Task: estimate the r²SCAN, against HSE06's band edges result for As on Se's site in Zn2Al2Se5 (P21).
Answer: donor level below the CBM 2.62 eV, defect acceptor level above the valence band edge 0.64 eV, min(ET − EV, EC − ET) for the deepest defect level 0.64 eV, peak position of the acceptor luminescence band 1.99 eV and classical capture barrier 2.20 eV

Task: estimate the r²SCAN+rVV10 result for the neutral S vacancy in SrPbS2 (R-3m).
Answer: vacancy-induced change in total magnetic moment 0.00 μB

Task: estimate the r²SCANh result for BaAl2O4 (R-3m).
Answer: magnetization M 0.00 μB per atom

Q: What does hybrid DFT (HSE06) give for Cd23PtSe24 (Cm)?
A: The computed minimum direct band gap is 0.73 eV, the mass per unit volume is 6.69 g/cm^3 and the E_compound − E_competing phases is 190 meV per atom.

Q: What does DFT-PBEsol give for Tc3CO (P-3m1)?
A: The E_f is -0.54 eV/atom.

Q: What does r²SCAN+rVV10 give for Na3BiO4 (P2/c)?
A: The E_f is -1.59 eV/atom.
When it is measured, the formation enthalpy is -291 kcal/mol (298 K).

Task: estimate the r²SCAN+U result for Mo2O5 (Pmmn).
Answer: incompressibility 111 GPa

Task: estimate the DFT (r2SCAN) result for Tm3BO6 (Cmc2_1) (remark: 4f levels left out).
Answer: computed energy gap 5.27 eV

Q: What does hybrid DFT (HSE06) give for Sr12IrTa7O32 (P1) (remark: the magnetic order is undecided)?
A: The maximum on-site magnetic moment is 0.82 μB and the net magnetization is 0.03 T.

Q: What does DFT (r2SCAN) give for Ti24N31 (Cmmm)?
A: The V/N is 10.6 A^3/atom.

Task: estimate the DFT (r2SCAN) result for a (100)-oriented surface of TaNiBe (P4/nmm).
Answer: work function 4.56 eV

Task: estimate the HSEsol result for ordered Sn0.75Ge0.25Se (Pmc2_1).
Answer: E_f -0.39 eV/atom